Within HSE06 on r2SCAN+rVV10 geometries, Hf0.5Zr0.5O2 + 3.12 at.% Mg (cation basis), orthorhombic Pbca, antipolar, with 1.56% of O sites empty to balance the dopant charge (in-plane lattice fixed to the polar phase's (001) plane at 0% biaxial strain, most stable orientation of this phase, one Zr16Hf15MgO63 special quasirandom structure) (remark: not checked against measurements) is found to have an E_HOMO − E_HOMO(polar Pca2_1 film), anion-aligned of -0.10 eV and a conduction band minimum relative to that of the polar Pca21 film (aligned at the anions) of 0.06 eV.

molecular N2 at an interstitial site in a-Ga2O3 (site: beside a void, form at q = 0: N2 molecule, metal bonds: none on either N, EC − EF = 0 eV, reference: N2(g)) was studied in HSE06 hybrid DFT (remark: a learned potential made the glass; not checked against measurements; without dispersion; one site in one model), where its formation energy at charge 0 equals 1.70 eV.

Within HSE06+rVV10 on r2SCAN+rVV10 geometries, isolated antimony atom on a free-standing hexagonal BN monolayer with a quadruple vacancy, formed by removing one B atom and the three atoms bonded to it (as-landed position, N_sheet = 68 with PBC) is found to have a highest occupied level relative to vacuum on the atom side of -5.20 eV and a lowest unoccupied level relative to vacuum on the atom side of -3.31 eV.

Within HSE06 hybrid DFT, the hydrogen interstitial complexed with a zirconium-for-silicon substitution in α-quartz SiO2 [P3_221, #154] (charge 0, spin 1/2, about C1 symmetry, nucleus: O with 1 H at 0.98 Å, 1 Si at 1.67 Å and 1 Zr at 2.19 Å, 2.19 Å from the atom with the most spin) (remark: this charge is never the stable one) is found to have a p-orbital spin population in the atom's PAW sphere of 0.003 electrons.

Within HSE06 ΔSCF on r2SCAN geometries, an O atom (of a hydroxyl; neighbours Ga at 1.89 Å (which has 4 O), Zn at 2.19 Å (5 O); H at 0.966 Å; 0.97 Å from the defect) at interstitial H (charge -1; as a hydroxyl; nearest metals Ga at 2.4 Å, Zn at 2.7 Å, Ga at 2.9 Å, In at 3.1 Å and In at 3.2 Å) in amorphous In-Ga-Zn oxide (In:Ga:Zn = 1:3:2) (remark: a learned potential made the glass; metals trap two of the electrons, and in HSE06 such forms are almost never as stable as charge +1; includes a lasting rearrangement of the glass; without the cell's charged background, about 0.2 eV higher per unit of positive charge) is found to have an O 1s core-level binding energy shift relative to the O average in the defect-free film of 0.44 eV.

Within r2SCAN meta-GGA, ZrO2 (polar orthorhombic, No. 29) doped with Gd and Nb on 6.25% and 6.25% of the cation sites respectively (no applied stress, Zr28Gd2Nb2O64 quasirandom supercell (one configuration), homogeneous reversal via polar-spacer layer interchange) (remark: the same calculation in r2SCAN+rVV10 missed its lab check; real films switch at far lower fields) is found to have an ideal coercive field from the steepest point of the switching energy profile, forward of 7.0 MV/cm and an intrinsic Ec from the steepest slope of the path (backward) of 8.6 MV/cm.

One O atom captured by the Ta monovacancy in TaN [P-62m, #189] (lowest-energy Ta site, O coordinated by 3 Ta and 6 N, vacancy formation energy included, O from H2O with H2 released, Ta referenced to the pure element) was studied in r2SCAN meta-GGA (remark: not checked against measurements), where its E_sol (no ZPE) equals 3.04 eV and its solution energy E_sol including zero-point energy equals 2.85 eV.

The reaction N-H* + BuCCH → N-(BuCCH·H)* (BuCCH = 1-hexyne) on NH2/NH-terminated amorphous Si3N4 (4.3 NH2/nm², 4.3 NH/nm²) (1.16 nm² of surface per supercell) was studied in HSE06-D3(BJ)//r2SCAN+rVV10 (remark: not checked against measurements; its edge-sharing tetrahedra may be unusually reactive; one patch of a glass that a learned potential made; the slab has a lower form), where its energy of the adsorbed products relative to the separated reactants equals -2.00 eV.

Within HSE06 hybrid DFT, a germanium-for-nitrogen substitution in hexagonal GaN (μ_tot(q = +5) = 0 μB, μ_tot(q = +4) = 1 μB, q = +5 in a metastable atomic configuration) (remark: it has rearranged away from the named sites; the same atoms are lower as another defect; one charge is never the lowest (negative U); an unsure charge correction; one charge would lose its carrier to a band) is found to have a (5+/4+) defect level above the top of the valence band of -0.02 eV and a (5+/4+) defect level below the bottom of the conduction band of 3.23 eV.

an isolated pair of neutral Si and Au atoms (lowest electronic state found) was studied in scalar-relativistic r2SCAN, where its HOMO energy at 2 Å equals -4.44 eV.

4H-SiC (space group P6₃mc) in which Ga replaces 2.08% of the C atoms (1.0×10²¹ cm⁻³) (r2SCAN cell dimensions of the dopant-free crystal, periodic neutral dopants, h site 4-fold coordinated by Si, local point group 3m, spin-orbit effects excluded) was studied in TASK on r2SCAN geometries (remark: not checked against measurements; another form is close in energy, and other methods may prefer it; the valence band edge is ill-defined), where its computed mean energy of the second-lowest minority-spin Ga p level in the gap (above the valence band edge) equals 1.17 eV, its computed bottom of the second-lowest minority-spin Ga p level in the gap (above the valence band edge) equals 1.08 eV, its computed top of the second-lowest minority-spin Ga p level in the gap (above the valence band edge) equals 1.25 eV, its filling of the second-lowest minority-spin Ga p level in the gap equals 51 % and its share on Ga of the second-lowest minority-spin Ga p level in the gap equals 31 %.

a 4-layer stack of BN in Ab Bc Ca Bc stacking (stacking written from the bottom layer up, anion sites capitalized) was studied in DFT-LDA (remark: not checked against measurements), where its a (fixed at the monolayer value) equals 2.489 Å, its potential step (top vacuum minus bottom vacuum) equals 147.3 mV and its 2D polarization Pz (+z upward, normal to the layers) equals 1.304 pC/m.

Within scalar-relativistic r2SCAN, the isolated neutral N–La diatomic system (lowest electronic state obtained, classical binary collision, repulsive part of the potential only, lanthanum on nitrogen at rest, incident energy in the lab frame) (remark: not checked against measurements) is found to have a nuclear stopping cross section at 1092 eV of 538 eV Å², a nuclear stopping cross section at 3275 eV of 984 eV Å², a nuclear stopping cross section at 10917 eV of 1580 eV Å² and a nuclear stopping cross section at 32751 eV of 2140 eV Å².

A Ga atom (bonded to 4 O; 3.52 Å from the defect) at an O vacancy (charge +2; the missing O was bonded to 2 In and 1 Ga; nearest metals Ga at 2.0 Å, In at 2.0 Å, In at 2.9 Å, In at 3.4 Å and Ga at 3.5 Å) in amorphous In-Ga-Zn oxide (In:Ga:Zn = 1:2:1) was studied in r2SCAN meta-GGA (remark: such values missed their lab check; a learned potential made the glass; includes a lasting rearrangement of the glass), where its C_Q(⁷¹Ga) equals 15.7 MHz and its quadrupolar asymmetry equals 0.33.

A titanium-for-aluminum substitution complexed with a carbon-for-nitrogen substitution in wurtzite AlN (global-minimum configuration found for each charge state) was studied in DD-r2SCAN (remark: not checked against measurements), where its minimum eigenvalue of the elastic dipole tensor P(q = -1), electron chemical potential at the VBM (positive for a defect that expands the host) equals 3.1 eV, its intermediate principal component of the defect elastic dipole in charge state -1, Fermi energy at the valence-band maximum, positive for a defect that expands the host equals 16.8 eV and its largest principal elastic dipole component, q = -1, Fermi level referenced to and set at the VBM (positive sign for lattice dilation) equals 19.0 eV.

Within HSE06 on r2SCAN geometries, an O atom (neighbours Ga at 1.85 Å (which has 3 O), Ga at 1.87 Å (4 O), Ga at 1.99 Å (5 O); 3.48 Å from the defect) at an O vacancy (charge +1; the missing O was bonded to 2 Ga and 1 Zn; nearest metals Ga at 1.8 Å, Zn at 2.4 Å, Ga at 3.0 Å, Ga at 3.1 Å and Ga at 3.2 Å) in amorphous Ga-Zn-O with Ga:Zn = 2:1 (remark: not checked against measurements; a learned potential made the glass; this form is never the stable one in HSE06) is found to have a ¹⁷O isotropic hyperfine coupling constant of -56.9 MHz, a smallest-magnitude principal value of the ¹⁷O hyperfine tensor of -47.0 MHz, an intermediate-magnitude principal value of the ¹⁷O hyperfine tensor of -47.2 MHz and a principal value of A(¹⁷O) with the largest magnitude of -76.5 MHz.

the reaction RuCp2(g) + 1/3 (CH3)3CNH2(g) → Ru(s) + 2 CpH(g) + 1/3 CH3CCH(g) + 1/3 HCN(g) was studied in rev-vdW-DF2 (remark: this method missed its lab check, putting depositions too far uphill), where its reaction energy from total electronic energies equals 1.85 eV, its Gibbs free energy change at 200 °C for gaseous reactants and products each at 1 bar equals 0.50 eV, its Gibbs free energy change at 300 °C for gaseous reactants and products each at 1 bar equals 0.25 eV and its Gibbs free energy change at 400 °C for gaseous reactants and products each at 1 bar equals 0.01 eV.

Within r2SCAN-D4//ωB97X-D3(BJ), the dissociative attachment process e + CdI2 → I + CdI⁻ in the gas phase (remark: not checked against measurements) is found to have a 0 K thermochemical threshold energy of 0.50 eV.

Within r2SCAN meta-GGA, an In atom (bonded to 5 O; 3.60 Å from the defect) at an O vacancy holding one H (charge +1; as H on metal; the missing O was bonded to 2 In, 1 Ga and 1 Zn; nearest metals Ga at 1.8 Å, Zn at 2.0 Å, In at 2.5 Å, In at 3.1 Å and In at 3.7 Å) in low-density non-crystalline InGaZnO4 (mass density 5.24 g/cm³) (remark: not checked against measurements; a learned potential made the glass; without the cell's charged background, about 0.2 eV higher per unit of positive charge; with the core hole its sign may differ) is found to have an initial-state chemical shift of the In 1s binding energy from its mean in the defect-free film of -0.53 eV and an In 1s binding energy shift in the initial-state approximation, relative to the same atom without the defect of 0.07 eV.

Within transition-state theory with Eckart tunneling on ωB97M-V//ωB97X-D3(BJ), the gas-phase oxidative addition Pt(CH3)2(cod) + NH3 → PtH(CH3)2(NH2)(cod) (cod: 1,5-cyclooctadiene) (remark: this method missed its lab check on rates; may be far slower at low pressure) is found to have a decadic logarithm of the reaction rate constant in cm³ per molecule per second at 100 °C in the high-pressure limit of -41.6, a decadic logarithm of the reaction rate constant in cm³ per molecule per second at 200 °C in the high-pressure limit of -35.7, a decadic logarithm of the reaction rate constant in cm³ per molecule per second at 300 °C in the high-pressure limit of -31.8 and a decadic logarithm of the reaction rate constant in cm³ per molecule per second at 400 °C in the high-pressure limit of -29.0.

a near-interface Si dangling bond with one O and two Si back-bonds at SiO2-covered Si0.75Ge0.25(001) strained to Si (in the Si0.75Ge0.25, 0.8 Å away from interface 2) was studied in r2SCAN meta-GGA (remark: one site in one model; the same calculation in HSE06 failed its lab check on Si and SiC), where its U_eff = E(q+1) + E(q−1) − 2E(q) at q = 0 equals 0.83 eV.

Within r2SCAN meta-GGA, an O atom (bonded to 3 In and 1 Ga; to 2 In and 1 Ga without the defect; 3.49 Å from the defect) at interstitial H (charge +1; as a hydroxyl; nearest metals Zn at 2.3 Å, In at 2.5 Å, Zn at 2.6 Å, In at 2.6 Å and In at 2.8 Å) in amorphous phase of In-Ga-Zn-O with 2:2:1 cation stoichiometry (remark: such values missed their lab check; a learned potential made the glass) is found to have an electric quadrupole coupling constant C_Q of the O-17 nucleus of -3.61 MHz and a quadrupolar asymmetry of 0.84.

Within HSE06 hybrid DFT, interstitial O near the interface of amorphous HfO2 on amorphous In3GaZn2O8 (2.8 Å into the amorphous HfO2 from interface 1, bonded to 3 Hf + 1 O at charge +2, bonded to 3 Hf at charge -2) (remark: one site in one model; a metastable level; the glass itself may hold the carrier; includes a wider rearrangement of the stack; the defect moves or rebonds away from this site; this method missed its lab check) is found to have an E(-1/-2) − EV, with EV of amorphous In3GaZn2O8 of 0.90 eV, a trap depth below the conduction band of amorphous In3GaZn2O8, -1/-2 transition of 1.37 eV, an E(-1/-2) − EV, with EV of amorphous HfO2 of 1.34 eV and a trap depth below the conduction band of amorphous HfO2, -1/-2 transition of 4.21 eV.

one Bi atom on free-standing monolayer 1H-WSe2 with one W vacancy was studied in HSE06+rVV10 on r2SCAN+rVV10 geometries (remark: the same calculation in r2SCAN+rVV10 missed its lab check), where its adsorption energy at the most stable site, relative to the isolated atom (positive = bound) equals 3.99 eV, its saddle-point energy for permeation relative to the free atom equals -1.30 eV, its energy of the most strongly bound site measured from the adatom state on the pristine sheet equals -3.65 eV and its transition-state energy for passing through the sheet, relative to an adatom on the pristine sheet equals -0.95 eV.